Calculated properties

Sc6Ge5 in Ibam by r²SCAN → maximum ρλ over the transport axes 44.0 ×10⁻¹⁶ Ω m²
Cs2Zr7CI18 in R-3 by r2SCAN+rVV10 → cesium electric field gradient (Vzz) -1.16 ×10²¹ V/m², electric field gradient asymmetry η at the cesium nucleus 0.00, abs(CQ) for Cs 0.096 MHz, frequency of the uppermost Cs NQR line 0.021 MHz, carbon electric field gradient (Vzz) 0.005 ×10²¹ V/m², electric field gradient asymmetry η at the carbon nucleus 0.00
La6RuIrPt2 in R3, Mössbauer hyperfine parameters of 193Ir by r²SCAN → Ir Mössbauer shift δ (w.r.t. Ir metal) 3.50 mm/s
MnGa2F6 in C2/c by r2SCAN+U shifted to the HSE06 gap → refractive index along the a axis at 589 nm 1.53, refractive index at 589 nm for light polarized along b 1.55, RI (λ = 589 nm, ⊥ ab plane) 1.58